O/Os(1 ML)/Ir/Ag(111)
functional: the mean of r²SCAN and BEEF-vdW
O adsorption energy at 1/4 ML: -3.38 eV
O adsorption energy from 1/4 to 1/2 ML: -2.45 eV
O adsorption energy from 1/2 to 1 ML: -1.92 eV
change in work function at 1/4 ML: 0.06 eV
upright O vibration at 1/4 ML: 436 cm⁻¹
energy of swapping the top two layers under oxygen: 0.46 eV/atom

Σ17(530) grain boundary in molybdenum containing an interstitial oxygen impurity at site 3
functional: DFT (r2SCAN)
segregation energy per defect: -2.28 eV
boundary energy: 0.806 J/m²
excess volume: 0.436 Å
specific resistance: 1.004 fΩ m²

a Σ27(115) grain boundary in Ir with S in hole 1
functional: PET-MAD (a learned potential)
segregation energy per defect: -2.11 eV
excess volume: 0.670 Å

ruthenium (20-21) grain boundary containing interstitial oxygen (site 1) and interstitial sulfur (site 3)
functional: PET-MAD (a learned potential)
segregation energy per defect: -0.686 eV
boundary energy: -0.0936 J/m²
excess volume: 0.988 Å

iridium hop along Si⁰–Si²⁺–O, with carbon substituted for the Si⁰ atom, in model A of the Si(001)/SiO2 interface (entry 10, Si–Si distance of 2.37 Å and Si–O–Si bond angle of 138°)
functional: PET-MAD (a learned potential)
formation energy relative to the atom in crystalline Si: 0.821 eV
migration barrier: 3.54 eV

Σ13(320) Mo grain boundary with S substituted at both the loose and tight sites
functional: LDA (SIESTA, on a learned potential's structure, basis: double-ζ polarised, mesh ang: 32, reach ang: 12, transmission mesh ang: 130)
specific resistance: 0.9421 fΩ m²

C-doped Cu Σ5(310) GB (interstitial site 1)
functional: PET-MAD (a learned potential, grain ang: 18, relaxed ang: 12)
segregation energy per defect: -0.599 eV
excess volume: 0.435 Å

O adlayer on a monolayer Re film on the Ru(0001) substrate
functional: r²SCAN (VASP, four layers)
O adsorption energy at 1/4 ML: -3.48 eV
O adsorption energy from 1/4 to 1/2 ML: -3.37 eV
O adsorption energy from 1/2 to 1 ML: -3.06 eV
change in work function at 1/4 ML: -0.061 eV
upright O vibration at 1/4 ML: 561 cm⁻¹

pathway for SiHCl insertion into the H3Ge-PH2 bond
functional: OrbMol (a learned potential, on PBE0 structures)
binding energy of the complex: 61.62 kJ/mol
insertion barrier: 33.36 kJ/mol
reaction energy: -190.37 kJ/mol

P migration along C–O–Si⁴⁺ (C on a Si³⁺ site) at the Si(110)/SiO2 interface (model A, across bridge 19, Si–O–Si angle 143°)
functional: PET-MAD (a learned potential)
energy change in the hop: 1.38 eV
migration barrier: 1.87 eV

As migration along the CH2–Si⁴⁺–O pathway (CH2 in place of O) at the Si(111)/SiO2 interface (model D, around site 27, Si–O–Si bond angles of 148° and 131°)
functional: PET-MAD (a learned potential)
formation energy relative to the atom in crystalline Si: 3.94 eV
energy change in the hop: 1.54 eV

Ge hopping along Si¹⁺-Ge(for Si¹⁺)-O at a Si(110)/SiO2 interface, model D (entry 17: Si-Si 2.40 Å, Si-O-Si 128°)
functional: PET-MAD (a learned potential)
formation energy relative to the atom in crystalline Si: 2.26 eV
energy change in the hop: 0.000 eV